Computed values

Crystal & Space group & Case & Functional & Remark & Result \\
\hline
α-Ga2O3 & R-3c & S on O's site, neutral, 1e20 defects/cm³ & PBEsol (partly with r2SCAN force constants) + T-matrix and Boltzmann transport & the same calculation in r2SCAN missed its lab check & average inverse relaxation time for phonon-defect scattering at 1.5 THz 1.2 ns⁻¹; average inverse relaxation time for phonon-defect scattering at 2 THz 4.8 ns⁻¹; average inverse relaxation time for phonon-defect scattering at 3 THz 95 ns⁻¹; average inverse relaxation time for phonon-defect scattering at 4 THz 76 ns⁻¹; average inverse relaxation time for phonon-defect scattering at 6 THz 75 ns⁻¹; average inverse relaxation time for phonon-defect scattering at 8 THz 130 ns⁻¹ \\
InGaZnO4 (R3m) with W on 4% of the Zn sites (4.9×10²⁰ cm⁻³) & - & crystal with Ga and Zn in separate layers, periodic array of neutral dopants, at the undoped r2SCAN lattice, site symmetry 3m, no spin-orbit coupling & TASK on r2SCAN geometries & not checked against measurements & calculated undoped band-gap energy Eg0 2.669 eV \\
amorphous In-Ga-Zn oxide (In:Ga:Zn = 2:1:3) & - & O atom (bonded to 2 In and 2 Zn at 1.90 to 2.30 Å), defect-free, quenched sample 3 & DFT (r2SCAN) & such values missed their lab check; a learned potential made the glass & ¹⁷O C_Q -2.24 MHz; electric-field-gradient (EFG) asymmetry η 0.75 \\
reaction SiHCl3* → SiHCl2* + Cl* on Si-terminated MnP-type RhSi(011) (axes b < a < c) precovered with 3.8 CH2CHCH2 per nm² & - & surface cell area 1.58 nm² & harmonic transition-state theory on rev-vdW-DF2 & this method missed its lab check on clean surfaces' barriers; the layer has a lower arrangement that the search missed; the layer rearranges into a higher form than its reference, and a lower one may exist; any barrier to entering the layer is left out; the saddle is mainly another motion than the bond's breaking; may be too fast, as any rise to the separated fragments isn't counted; further bonds break past the saddle & common logarithm of the reaction probability per surface collision from the gas phase at 300 °C, layer blocking not included -5.1 \\
anatase TiO2 (101) (bulk I41/amd, free-standing slab, 6 cation layers) & - & 2 × 1 lateral supercell, no passivation, Al_Ti ×2 and V_O ×1 per 39 Å² cell, dopants in the outermost cation plane & r2SCAN+rVV10 & not checked against measurements & average bond-vector change from doping in cation layer 1, counting from the doped side 0.40 Å; average bond-vector change from doping in cation layer 2, counting from the doped side 0.08 Å; average bond-vector change from doping in cation layer 3, counting from the doped side 0.03 Å; average bond-vector change from doping in cation layer 4, counting from the doped side 0.01 Å; average bond-vector change from doping in cation layer 5, counting from the doped side 0.01 Å; average bond-vector change from doping in cation layer 6, counting from the doped side 0.00 Å \\
S-covered Ru(10-10) at a coverage of 8.7 S atoms/nm², starting from the clean surface & - & 0.92 nm² surface cell & rev-vdW-DF2//r2SCAN+rVV10 & r2SCAN+rVV10 missed its lab check on level shifts; r2SCAN+rVV10's magnetism here may be an artefact & electron work function 5.31 eV; work-function difference, modified minus unmodified surface 0.30 eV \\
W substituting for Sc at the coincidence interface of Al3Sc(111) with N-terminated TiN(111) & - & one solute per 0.87 nm² of interface, lattice-matched at 1:4 surface cells with a 0° twist, mismatch strain of -3.4% and -3.4% taken up by TiN & DFT (PBEsol) & not checked against measurements; an idealized interface, with no sites tried inside the TiN & min E_seg vs. substitutional solute in bulk Al3Sc (E_seg < 0: segregation favored) -0.35 eV \\
clean Cu2O(111) & - & surface Cu atom (bonded to O; 1.1 Å below the adsorbate-free surface's top heavy atom; one of 4 alike) beside reacted SiHMe3 (split into C3H9Si (on O) and OH (with O from the slab, with no bond to the surface)), surface concentration Γ = 0.81 nm⁻² & r2SCAN on r2SCAN+rVV10 geometries & another termination may be more stable; the surface is metastable, as it has a lower form; includes a rearrangement of the slab; other products may be lower & Bader charge on Cu in the ground state 0.25 e; QTAIM charge of Cu in the presence of the core hole, including the hole's charge 0.77 e; initial-state Cu 2p3/2 CLS range over like atoms (max − min) 0.11 eV \\
amorphous indium gallium zinc oxide with an atomic ratio of In:Ga:Zn = 2:3:1 & - & In atom (bonded to 5 O; 3.86 Å from the defect) at an O vacancy (charge +2; the missing O was bonded to 2 Ga and 1 Zn; nearest metals Zn at 2.2 Å, In at 2.5 Å, Ga at 2.7 Å, Ga at 3.0 Å and Zn at 3.2 Å) & LAK on r2SCAN geometries & such values missed their lab check, which had only other elements; a learned potential made the glass & quadrupole coupling constant C_Q of ¹¹⁵In 350 MHz \\
wurtzite AlN & P63mc & Ge on Al's site next to interstitial N, charge 0, Cs symmetry, local vibrational mode: the only one, an asymmetric N-N-Ge stretch & DFT (r2SCAN) & - & harmonic wavenumber shift Δν for ¹⁵N-for-¹⁴N substitution at the defect's nitrogen atom -22.7 cm-1; ¹⁴N → ¹⁵N isotope shift of the harmonic frequency for an N atom 1.48 Å from the defect N atom -13.2 cm-1 \\
Pca2_1 Hf0.5Zr0.5O2 (011) slab in vacuum (8 cation layers) & - & polarized along c, alternating planes of hafnium and zirconium, F⁻ attached to the positive face and fluorine substituted for oxygen on the negative face, 2 of each per 37 Å² & HSE06 on r2SCAN+rVV10 geometries & not checked against measurements; the bare film is only metastable; it may have no barrier to the lower form; only metastable & ionisation energy change ΔIE from the bare film (bulk band-edge reference, two-face average) -0.22 eV \\
N-substituted t-phase HfO2 (space group P42/nmc), 3.12% of anion sites N, 1.56% of O sites vacant for charge compensation & - & Hf32O61N2 cell, energetically most favorable orientation of this phase when held to the polar phase's (001) plane at -2% equibiaxial strain & DFT (LDA) & the same calculation in r2SCAN+rVV10 missed its lab check; the tetragonal cell is distorted, and is tetragonal only on average & energy referenced to the polar Pca21 film 38.5 meV per formula unit \\
glassy Zr2Al2O7 & - & reaction Zr-O + HBr → Zr-Br + H-O of one molecule with one Zr-O bond, single typical site, bond length 2.19 Å, first shell of target Zr: 7 O, of leaving O: 1 Al and 3 Zr, angles to the bond at O: 101°, 105°, 114° & PBE0-D3(BJ) on r2SCAN+rVV10 geometries & not checked against measurements; a learned potential made the glass; other bonds change too; the search is unsure in glasses with a metal & energy of the unreacted molecule adjacent to the bond vs. the isolated molecule and guest-free glass 3.54 eV \\
H-terminated Ge(111) (one H per surface Ge atom) & - & etch step H(g) → H (on the site's own Ge), with the surface's Ge-Ge (the named bond) parted (the first reaction of H• near the Ge-Ge back bond of (*Ge)2GeH2; once the site has reacted with 1 H2), 1.25 nm² surface cell & HSE06-D3(BJ)//r2SCAN+rVV10 & its k-points omit Γ, so the gap may be too wide & calculated Eg of the thin slab before reaction, surface states included 1.88 eV; highest occupied level of the slab relative to the vacuum level before reaction -4.91 eV; slab LUMO energy vs. vacuum before the reaction step -3.03 eV; calculated thin-slab energy gap with the products still on the surface, taking surface states into account 0.73 eV \\
clean Cu(110) + 11.2 N/nm² & - & recoil ejection of N from the surface, outermost N atom with 4 N-Cu bonds to the surface, recoil along the outward surface normal, 0.72 nm² cell, 0 K & r2SCAN+rVV10 on r2SCAN geometries & the same calculation in r2SCAN missed its lab check on differences between elements' cohesive energies & frozen-geometry removal energy E_rem of neutral N 5.64 eV \\
hydrogen-passivated Si0.5Ge0.5(100)-2×1 surface with a single H bonded to every dimer atom & - & etch step (*Ge)2(*SiH)Ge• + HCl(g) → (*Ge)2(*SiH)GeCl + H(g) (the dangling bond taking Cl from HCl), 1.22 nm² surface cell & transition-state theory on HSE06-D3(BJ)//r2SCAN+rVV10 & this method missed its lab check on barriers; one random arrangement of the alloy; semilocal DFT tends to lower or remove radicals' barriers & log10 of the reaction rate per free site in s⁻¹ from the gas phase at 1 Torr and 25 °C -8.9; log10 of the reaction rate per free site in s⁻¹ from the gas phase at 1 Torr and 250 °C -3.2; log10 of the reaction rate per free site in s⁻¹ from the gas phase at 1 Torr and 600 °C 0.0; log₁₀[k(25 °C)/s⁻¹] for reaction from the adsorbed complex -3.9; log₁₀[k(250 °C)/s⁻¹] for reaction from the adsorbed complex 3.5; log₁₀[k(600 °C)/s⁻¹] for reaction from the adsorbed complex 7.6 \\
fully NH-covered TiN(111), with NH on the N sites that continue the bulk lattice & - & surface Ti atom (bonded to 3 N, and to 2 Cl of the adsorbate; 1.0 Å above the adsorbate-free surface's top heavy atom) beside reacted Cl2 (split into 2 × Cl (on Ti)), surface concentration Γ = 1.08 nm⁻² & r2SCAN ΔSCF on r2SCAN+rVV10 geometries & its lab check passed, but had no case like this; an idealized termination; its calibration, in a metal, may not carry over; other products may be lower & Ti 2p3/2 BE (vs. EF, one-point calibration to experiment) 455.88 eV \\
amorphous In-Ga-Zn oxide (In:Ga:Zn = 1:3:2) & - & In atom (bonded to 5 O; 3.11 Å from the defect) at interstitial H (charge +1; as a hydroxyl; nearest metals Zn at 2.3 Å, In at 2.6 Å, Ga at 2.8 Å, Zn at 2.9 Å and Ga at 2.9 Å) & LAK on r2SCAN geometries & such values missed their lab check, which had only other elements; a learned potential made the glass; includes a lasting rearrangement of the glass; the sign means little, as η is near 1 & quadrupole coupling constant C_Q of ¹¹⁵In -242 MHz \\
SiH2I2(a) → SiHI2(a) + H(a) on Si-terminated NbSi2(10-12) predosed to a coverage of 16.3 F atoms/nm² & - & surface cell area 1.53 nm² & RPBE//rev-vdW-DF2 & the layer has a lower arrangement that the search missed; the surface itself rearranges; the layer rearranges into a higher form than its reference, and a lower one may exist; may include a further rebuilding of the surface; only an estimate, as no saddle converged & transition-state energy referenced to the vapour-phase reactant 2.81 eV \\
[Ge(OH)6]²⁻ + C6H5NO2 ⇌ [Ge(C6H4NO2)(OH)5]²⁻ + H2O in water & - & ligand, in any protonation state: picolinate & r2SCAN-D4/SMD//B3LYP-D4 with no outer waters & not checked against measurements, and ωB97M-V/SMD's mean absolute error on binding constants is 9.3 log units & log10 equilibrium constant (25 °C) 5.6 \\
hexagonal TiB2 & P6/mmm & cleavage on the (11-20) plane, AlB2-type crystal, split between atomic layers separated by 1.51 Å, exposing titanium and boron on each side & PBEsol on rescaled r2SCAN geometries & not checked against measurements & relaxed work of separation W_sep in the 1×1 surface cell (both surfaces combined) 8.92 J/m²; rigid W_sep (both faces together, unrelaxed) 9.01 J/m²; rigid-block cohesive strength estimated at the separation of maximum traction in r2SCAN 70.7 GPa \\
breakdown of Ni(C2H4)Cl already adsorbed on nickel (111) into NiCl* and C2H4* & - & - & RPBE//rev-vdW-DF2 & - & activation barrier relative to the adsorbed reactant 0.72 eV \\
wurtzite GaN & P63mc & Mn on Ga's site next to a vacancy of Ga, charge -3, spin 2, about Cs symmetry & r2SCAN on HSE06 geometries & may be spin-contaminated & total gallium spin population 0.13 electrons; total manganese spin population 3.83 electrons; total nitrogen spin population 0.04 electrons \\
amorphous oxide of In and Ga in the atomic ratio 1:2 & - & metal atom (of those within 4 Å) whose 1s level changes most at interstitial H (charge +1) & DFT (r2SCAN) & such values missed their lab check, which had only other elements; a learned potential made the glass; some sites aren't minima in HSE06; some sites include a lasting rearrangement of the glass & mean absolute ¹¹⁵In NQCC (C_Q) for 11 sites occupied by In 241 MHz; minimum magnitude of the ¹¹⁵In quadrupolar coupling constant C_Q over 11 In sites 145 MHz; maximum magnitude of the ¹¹⁵In quadrupolar coupling constant C_Q over 11 In sites 425 MHz; 1σ scatter of absolute ¹¹⁵In C_Q values over 11 sites occupied by In 86 MHz; site-averaged magnitude of C_Q for ¹¹⁵In coordinated to 5 O (3 sites) 208 MHz; site-averaged magnitude of C_Q for ¹¹⁵In coordinated to 6 O (7 sites) 251 MHz \\
an extra Mo atom in amorphous Na2Si2O5 & - & charge +2, Fermi level at mid-gap, mean over cells' lowest sites & HSE06 on r2SCAN geometries & not checked against measurements; a learned potential made the glass & solution energy relative to an isolated Mo atom -3.80 eV \\
α-Al2O3 & R-3c & magnesium-for-aluminum substitution, charge +1, spin 1, about C1 symmetry, nucleus: Al with 6 O at 1.83 to 1.99 Å, 6.6 Å from the atom with the most spin & hybrid DFT (HSE06) & the isotropic part lacks core polarization & ²⁷Al Fermi contact coupling A_iso -11.6 MHz; b(²⁷Al) = (A∥ − A_iso)/2 0.43 MHz \\
ZnO(10-10) (wurtzite), fluorinated, 11.9 F per square nanometre & - & C atom (bonded to 2 C and N) of intact adsorbed aniline, surface concentration Γ = 0.75 nm⁻² & r2SCAN+rVV10 & the surface is metastable, as it has a lower form; a bond of the surface opens & r(C-C) 1.39 Å; C–N bond length 1.45 Å; height relative to the topmost heavy atom of the surface before adsorption 2.0 Å \\
beta-Si3N4 & - & aluminum-for-silicon substitution next to an aluminum-for-silicon substitution, charge -1, spin 1/2, about Cs symmetry, nucleus: Si with 4 N at 1.69 to 1.75 Å, 4.32 Å from the atom with the most spin, mean of 2 alike & PBEsol on HSE06 geometries & the isotropic part lacks core polarization & Fermi-contact hyperfine coupling a for silicon-29 1.26 MHz; A_dip(²⁹Si) (A∥ = A_iso + 2A_dip) -0.12 MHz \\
ferroelectric orthorhombic HfO2 & - & yttrium-for-hafnium substitution next to a tantalum-for-hafnium substitution, charge -1, spin 1/2, about C1 symmetry, nucleus: Hf with 7 O at 2.04 to 2.23 Å, 3.45 Å from the atom with the most spin & r2SCAN on HSE06 geometries & the electron may be partly the host's own & Voronoi spin population of the atom 0.008 electrons \\
amorphous oxide of In and Ga in the atomic ratio 1:5 & - & O atom (neighbours Ga at 1.85 Å (which has 4 O), Ga at 1.91 Å (5 O), In at 2.10 Å (5 O); 3.71 Å from the defect) at an O vacancy holding one H (charge -1; as H on metal; the missing O was bonded to 1 In and 2 Ga; nearest metals Ga at 1.7 Å, In at 1.8 Å, Ga at 2.2 Å, Ga at 3.2 Å and Ga at 3.3 Å) & HSE06 on r2SCAN geometries & such values missed their lab check; a learned potential made the glass; metals trap two of the electrons, and in HSE06 such forms are almost never as stable as charge +1; the sign means little, as η is near 1 & ¹⁷O C_Q 3.67 MHz; electric-field-gradient (EFG) asymmetry η 0.96 \\
indium- and lanthanum-codoped wurtzite AlN, with 12.5% and 12.5% of cation sites occupied, respectively & - & cell relaxed to zero stress, single Al36In6La6N48 SQS, lowest-energy polarization inversion path found with no imposed uniformity, 48 f.u. & DFT (PBEsol) & not checked against measurements & ferroelectric switching energy barrier 50.2 meV per formula unit \\
reaction AlH2(iPr-amd)* → AlH(iPr-amd)* + H* on Co(0001) & - & iPr-amd: N,N'-diisopropylacetamidinate & harmonic transition-state theory on optB88-vdW//rev-vdW-DF2 & the same calculation in rev-vdW-DF2 missed its lab check on barriers & 200 °C forward rate constant, log10(k/s⁻¹) 11.7; 300 °C forward rate constant, log10(k/s⁻¹) 11.8; 400 °C forward rate constant, log10(k/s⁻¹) 11.9; log10 of the backward rate constant in site⁻¹ s⁻¹ at 300 °C and unit coverages 13.1 \\